DFT (PBEsol) run on Ti₅SiN₈ [F4̄3m], -1% biaxial strain in the (001) plane finished: me* = 0.23 m₀